Re on Mo's site in amorphous Mo2C, mean over sites by DFT (r2SCAN) (remark: a learned potential made the glass) => Bader effective charge of Re, positive for electron loss 0.01 e, Bader region volume of the Re atom 16.0 Å³, m_Re 0 Bohr magnetons, minimum interatomic distance to Re 2.13 Å
Zn in place of one Mo atom 0.1 Å below the Mo/Si-terminated tetragonal MoSi2(110) surface by r2SCAN+rVV10 on rescaled rev-vdW-DF2 geometries (remark: the same calculation in rev-vdW-DF2 missed its lab check on pure metals) => E_sub (Zn replacing Mo, solid Zn and Mo as references) 1.00 eV, E_seg (vs. equivalent site 4.6 Å deep, negative when this site is preferred) -3.03 eV
InAlP2 (P-4m2) with 6.25% of the P sites occupied by Se (1.4×10²¹ cm⁻³), ordered alloy, periodic array of neutral dopants, at the undoped r2SCAN lattice, no spin-orbit coupling by DFT (r2SCAN) (remark: the same calculation in HSE06 missed its lab check) => calculated energy gap change due to doping, between the band edges of host character 0.019 eV
TiAl3 (space group I4/mmm), Rh on Ti's site, rich limits set by the pure elements or spontaneous vacancies, ignoring other compounds by RPBE on r2SCAN geometries (remark: not checked against measurements) => solution energy of Rh under Ti-rich conditions, relative to bulk Rh -0.17 eV, solution energy of Rh under Al-rich conditions, relative to bulk Rh -1.72 eV
bixbyite Y2O3, Ca_{Y}-Ge_{Y} associate, charge +1, spin 1/2, on the Y site with 6 O at a mean 2.28 Å and the Y site with 6 O at a mean 2.28 Å, about C1 symmetry, nucleus: Y with 6 O at 2.24 to 2.36 Å, 4.95 Å from the atom with the most spin by DD-PBE0 on HSE06 geometries => spin density integrated over the atom's Voronoi cell 0.001 electrons
vacancy formed by removing one surface Si atom from Si-terminated C11b WSi2(101), ideal cut, lowest-energy termination by DFT-PBEsol (remark: not checked against measurements; this ideal face wouldn't be stable in equilibrium; may not be converged with the cell's size) => effective formation energy, measured from the perfectly stoichiometric bulk crystal at 300 °C 2.06 eV
Al (space group Fm-3m, cubic), random substitution of aluminum by molybdenum, 12.0 per 100 lattice sites by DFT-PBEsol => smallest nearest-neighbour separation between molybdenum atoms 2.58 Å, minimum Mo–Al nearest-neighbor distance 2.62 Å, smallest nearest-neighbour separation between aluminum atoms 2.63 Å
beta-Ga2O3 (space group C2/m, monoclinic), P_{O} center, on the O site with 3 Ga neighbours at a mean 1.91 Å, net spin 0 μB at charge +3 and 1 μB at charge +2, in a metastable form at charge +3 by DFT (r2SCAN) (remark: it has rearranged away from the named sites; one charge is never the lowest (negative U); the host also self-traps holes; from an extrapolated curve; such barriers missed their lab check, and real ones can be far lower) => ΔEb for h⁺ capture (Marcus), initial charge state +2 0.01 eV
wurtzite AlN (space group P63mc), Ge on Al's site next to a vacancy of N, net spin 1 μB at charge +1 and 0 μB at charge 0 by DFT (r2SCAN) => ΔQ in the one-dimensional configuration coordinate diagram (+1/0) 1.68 amu^½ Å, max. atomic displacement, +1/0 0.14 Å
gaseous SnMe3(OiPr), name: isopropoxotrimethyltin by binary-encounter-Bethe (BEB) theory on G0W0 levels//ωB97X-D3(BJ) (remark: not checked against measurements) => total electron-impact ionization cross section at 70 eV 24.6 Å², total electron-impact ionization cross section at 100 eV 23.7 Å², total electron-impact ionization cross section at 200 eV 18.6 Å², total electron-impact ionization cross section at 500 eV 10.8 Å², total electron-impact ionization cross section at 1000 eV 6.50 Å²
intermediate on the aqueous pathway for Sc–O bond cleavage by HF plus H3O⁺ in the Sc(OH)2(H2O)–OSc(OH)2(H2O) cluster representing Sc2O3, 3 further explicit waters, etchant at 1 mol/L, its parts already together, a path on which the metal first binds the new group; at this point: with the bond whole and a new group other than water on the metal by ωB97M-V/SMD//B3LYP-D4 => WBI of the Sc–O bond to the leaving group 0.40
manganese replacing aluminum at a Σ9 (221)/[1-10] symmetrical tilt grain boundary in NiAl with the CsCl structure, 1.35 solute atoms per nm² by r2SCAN + Landauer transport (remark: this method missed its lab check on pure metals' clean boundaries; a lower structure may exist; what a magnetic solute adds depends strongly on the functional; may not be converged) => AR_↑ 2.25 fΩ m², specific resistance, ↓ spin channel only 2.32 fΩ m²
α-cristobalite SiO2(101) slab with a surface concentration of 4.9 F atoms per nm², ligand transfer F* + CF3COOH → CF3COO* + HF, which hands CF3COO to a top Si atom (originally bonded to 3 O and 1 F), 1.63 nm² cell by r2SCAN+rVV10 => O-Si separation at the saddle point (bond formed in the reaction) 1.75 Å, H-F separation at the saddle point (bond formed in the reaction) 1.10 Å, H-O separation at the saddle point (bond broken in the reaction) 1.24 Å, F-Si separation at the saddle point (bond broken in the reaction) 2.04 Å, lower bound on the imaginary frequency of the first-order saddle point 144 1/cm
amorphous In-Ga-Zn oxide (In:Ga:Zn = 2:1:3), O atom (bonded to 1 Ga and 3 Zn at 1.84 to 2.20 Å), defect-free, quenched sample 5 by r2SCAN with semicore states (remark: such values missed their lab check; a learned potential made the glass; the sign means little, as η is near 1) => ¹⁷O quadrupolar coupling constant C_Q 1.78 MHz
amorphous indium gallium zinc oxide with an atomic ratio of In:Ga:Zn = 1:4:1, O atom (bonded to 1 In and 2 Ga; 3.05 Å from the defect) at interstitial H (charge -1; as H on metal; nearest metals In at 1.8 Å, In at 3.0 Å, Ga at 3.1 Å, Ga at 3.2 Å and Ga at 3.2 Å) by LAK on r2SCAN geometries (remark: such values missed their lab check; a learned potential made the glass; usually not the lowest form at this charge; includes a lasting rearrangement of the glass) => ¹⁷O quadrupolar coupling constant C_Q 3.69 MHz
amorphous InGaZnO4 slab bearing 6.9 OH per square nanometer of surface, band of the antisymmetric C-H stretch of CH3 bonded to C (4 modes per cell) at the reacting site after the step O-AlMe(OiPr)* + H2O → O-Al(OH)(OiPr)* + CH4 (earlier: AlMe2(OiPr) monomer binds at O-H and loses Me as CH4), 1.2 nm² cell by rev-vdW-DF2 (remark: such values missed their lab check in r2SCAN+rVV10; one small patch, and a learned potential made the glass; the product may have lower forms) => intensity-weighted centroid of the harmonic frequencies 3008 1/cm
amorphous indium-gallium oxide (1:5 In:Ga), In atom (neighbours O at 2.12, 2.15, 2.16, 2.20, 2.22 and 2.26 Å; nearest metal Ga at 3.09 Å; 4.85 Å from the defect) at an O vacancy holding one H (charge 0; as H on metal; the missing O was bonded to 1 In and 2 Ga; nearest metals Ga at 1.9 Å, In at 2.2 Å, Ga at 2.3 Å, Ga at 3.1 Å and Ga at 3.5 Å) by LAK on r2SCAN geometries (remark: not checked against measurements; a learned potential made the glass; the isotropic part lacks core polarization; this form is never the stable one in HSE06) => isotropic part of the ¹¹⁵In hyperfine tensor 80.9 MHz, weakest principal hyperfine coupling to the indium-115 nucleus 78.2 MHz, middle eigenvalue of the In-115 hyperfine matrix (ordered by magnitude) 78.5 MHz, ¹¹⁵In A-tensor principal value (largest by absolute value) 85.9 MHz
monoclinic HfO2 (space group P2_1/c, monoclinic), Zr_{Hf}-Cu_{i} associate, charge -1 by DFT (r2SCAN) (remark: such values missed their lab check) => initial-state ΔBE(O 1s) vs. defect-free crystal (single atom at r = 1.7 Å from defect center) 0.02 eV, initial-state ΔBE(O 1s) vs. defect-free crystal (single atom at r = 2.1 Å from defect center) -0.20 eV, oxygen 1s initial-state core-level shift (CLS) in binding energy with respect to the pristine crystal, for the one atom with the lower value among 2 inequivalent types 2.3 Å from the center of the defect -0.51 eV, initial-state chemical shift of the oxygen 1s binding energy, referenced to the perfect lattice, for the atom with the higher value of 2 distinct kinds lying 2.3 Å from the centre of the defect -0.15 eV, initial-state ΔBE(O 1s) vs. defect-free crystal (single atom at r = 2.8 Å from defect center) -0.29 eV, initial-state ΔBE(O 1s) vs. defect-free crystal (single atom at r = 3.0 Å from defect center) -0.04 eV
periclase (MgO), substitutional vanadium on the Mg site, charge +1, spin 1, about D4h symmetry, nucleus: O with 1 V at 2.08 Å and 5 Mg at 2.11 to 2.14 Å, 2.08 Å from the atom with the most spin, mean of 2 alike by DD-PBE0 on HSE06 geometries => isotropic part of the ¹⁷O hyperfine tensor 0.79 MHz, ¹⁷O dipolar hyperfine coupling T (A∥ = a_iso + 2T) 1.63 MHz, ¹⁷O NQCC -1.45 MHz, spin density integrated over the atom's Voronoi cell 0.037 electrons
clean IrO2(110), etch step *OH + *OH → *O + H2O(g) (H2O forming from OH and a neighbouring OH; once the site has reacted with 2 HCl), 1.20 nm² cell by RPBE//r2SCAN+rVV10 (remark: not checked against measurements; the initial surface may have a lower form) => reaction barrier 2.34 eV
solution-phase oxidation of the Si-Si linkage of SiH(OSiH3)(SiH3)-SiH3 (a molecular cluster representing silicon's native oxide) by H2O2 together with HF in water, 3 further explicit waters, etchant at 1 mol/L, its parts already together, multistep oxidation by PBE0-D3(BJ)/SMD//B3LYP-D4 (remark: this method missed its lab check; the change with temperature is unreliable) => log₁₀(k_TST/s⁻¹) per bond (80 °C, [preassociated etchant] = 1 M) -2.6
an extra Rh atom in amorphous La2Si2O7, charge +1, mean over cells by HSE06 on r2SCAN geometries (remark: not checked against measurements; a learned potential made the glass) => migration barrier over 10 Å from the lowest-energy site 2.32 eV
Mo (space group Im-3m, cubic), vacancy-mediated migration of Sb, on Mo's site, paired with a vacancy of Mo by PBEsol on r2SCAN geometries (remark: the same calculation in r2SCAN missed its lab check on differences between solutes) => diffusion activation energy at the equilibrium vacancy concentration 4.09 eV, Q at fixed vacancy concentration 1.10 eV
4H-SiC (space group P6_3mc, hexagonal), substitutional Sc on the Si site next to substitutional vanadium on the Si site, 4H polytype, charge +1, spin 1/2, on the quasi-cubic site of Si and the quasi-cubic site of Si, about C1 symmetry, nucleus: Sc with 5 C at 2.08 to 2.94 Å, part of the defect, 2.17 Å from the atom with the most spin by PBEsol on HSE06 geometries => spin density integrated over the atom's Voronoi cell 0.080 electrons